DFT results

Formula, Space group, System, Theory, Result
DyTi2Ga4, I4/mmm, -, DFT (r2SCAN), atomic volume 18 A^3/atom
MnPt₂Ti, No. 123, -, DFT (r2SCAN), magnetic moment 0.2 μB/atom
NSnTi₃, No. 123, -, DFT-PBEsol, G-modulus 26 GPa; tensile modulus 75 GPa
BaCu₃Ni₂, No. 191, -, DFT (r2SCAN), density 7.91 g/cc; formation energy ΔEcp relative to the most competing phases 96 meV/atom; cohesive energy of the solid 3.76 eV per atom; electronic density of states at the Fermi level N(EF) 0.36 per eV per atom
CdNi₄, No. 87, -, DFT (r2SCAN), calculated VBM–CBM gap 0.0 eV
Ga₅Rh₆, No. 71, -, the RPA on a reaction (on r2SCAN's orbitals), energy to release solid gallium (RPA) 1.39 eV per Ga atom
BaMn₂O₃, No. 71, -, DFT (r2SCAN), density 5.79 g/cc; formation energy ΔEcp relative to the most competing phases 15 meV/atom
LiP₃Si₂, No. 9, start: r²SCAN, GW (G₀W₀@r2SCAN), calculated VBM–CBM gap 1.7 eV
ordered Sr₀.₅Ca₀.₅S, No. 123, -, DFT (r2SCAN), G-modulus 38 GPa; tensile modulus 94 GPa
Mg₂S₃Zn, No. 36, -, r2SCAN+rVV10, atomic volume 21 A^3/atom
B₄Fe₄Nd, No. 86, -, DFT (r2SCAN), G-modulus 112 GPa; tensile modulus 272 GPa
AgAs₂In₃Se₂, No. 115, -, hybrid DFT (HSE06), calculated direct band gap 0.49 eV